Computed values

r2SCAN+D3(BJ) gives W₃Se₃S₂Te (space group Cm) an effective mass of electrons of 0.61 m_e.

HSE06 predicts that Zr₂Ni₂GaSb (space group I4̄2d) has an effective mass of electrons of 0.45 m_e.

rev-vdW-DF2 predicts that a freestanding sheet of W₂MoS₄Te₂ (space group Cm) (layer number N = 1) (remark: doubtful) has an effective mass of electrons of 0.84 m_e.

SCAN+rVV10 gives Pb₈Mg₂TeS₅Se₄ (space group Amm2) an effective mass of electrons of 0.33 m_e.

r2SCAN predicts that BaScCuSe3 (space group Cmcm) has an effective mass of electrons of 0.68 m_e.

PBEsol predicts that SrCaAs2P4 (space group P1) (remark: doubtful: the gap is so narrow that the bands may be inverted) has an effective mass of electrons of 0.31 m_e.

r2SCAN predicts that InCuHfS₃ (space group P2₁/m) (remark: doubtful) has an effective mass of electrons of 0.81 m_e.

optPBE-vdW predicts that MgCu2SiS2Se2 (space group Fmm2) has an effective mass of electrons of 0.18 m_e.

GLLB-SC gives Zr₃S₅Te (space group P31m) an effective mass of electrons of 0.68 m_e.

r2SCAN+D3(BJ) predicts that In3SeF7 (space group P3m1) has an effective mass of electrons of 0.56 m_e.

r2SCAN predicts that Ba₃SrCu₄O₆ (space group P1) has an effective mass of electrons of 0.88 m_e.

GLLB-SC gives Nb2O5 (space group C2/m) (remark: doubtful: a label or description may not fit the structure that was computed) an effective mass of electrons of 0.94 m_e. Experimentally, Nb2O5 (α) has an electron mass of 4 m_e (oxygen-deficient, n-type, Seebeck effect).

r2SCAN+D3(BJ) predicts that Ca₆SO₂Cl₆ (space group P3̄1m) has an effective mass of electrons of 0.83 m_e.

r2SCAN gives Na₃YCl₆ (space group R3̄) (remark: doubtful) an effective mass of electrons of 3.05 m_e.

PBEsol gives Fr₂RbNbTe₄ (space group I4̄2m) an effective mass of electrons of 0.76 m_e.

HSE06 gives RbKMgSnTe₄ (space group I222) an effective mass of electrons of 0.40 m_e.

HSE06 gives half-Heusler ZrNiGe an effective mass of electrons of 0.50 m_e.

rev-vdW-DF2 gives GeSb₂Se₄ (space group Cm) (remark: doubtful: the gap is so narrow that the bands may be inverted) an effective mass of electrons of 0.16 m_e.

HISS predicts that BaIrSbO₆ (space group P312) has an effective mass of electrons of 2.12 m_e.

r2SCAN predicts that NaLi₅Te₂F₂ (space group I4/mmm) (remark: doubtful) has an effective mass of electrons of 0.48 m_e.

TASK gives Ba₄SiGe₃N₈ (space group P4̄) an effective mass of electrons of 0.97 m_e.

r2SCAN gives Na₄Lu₄SeS₇ (space group R3m) an effective mass of electrons of 0.51 m_e.

r2SCAN predicts that AgInSeTe (space group Cc) has an effective mass of electrons of 0.06 m_e.

r2SCAN gives InCrS3 (space group Cmc21) an effective mass of electrons of 1.09 m_e.

HSE12+SOC predicts that ordered SnS₁.₆Se₀.₄ (space group C2/m) (remark: doubtful: the k-points may have missed a band edge, or a crossing of bands) has an effective mass of electrons of 0.40 m_e.

LAK predicts that beta-cristobalite SiO₂ (space group Fd3̄m) has an effective mass of electrons of 0.61 m_e. In the lab, SiO2 (amorphous) shows an electron mass of 0.5 m_e (film, tunnelling effective mass, thermally grown thin oxide, Fowler-Nordheim tunnelling).

r2SCAN predicts that Sc₂CrF₈ (space group C2/m) (remark: doubtful) has an effective mass of electrons of 2.35 m_e.

LDA predicts that BaMgAsH (space group P4/nmm) has an effective mass of electrons of 0.59 m_e.

HSE06 predicts that SrBeSbH (space group P3m1) has an effective mass of electrons of 0.46 m_e.

r2SCAN+rVV10 gives Tl2ZrBr6 (space group R-3) an effective mass of electrons of 1.54 m_e.

PBEsol gives Na₄CdHgSn₂Se₈ (space group P4̄2m) an effective mass of electrons of 0.18 m_e.

PBEsol predicts that Mg₂Cd₃S₄Se (space group Imm2) has an effective mass of electrons of 0.17 m_e.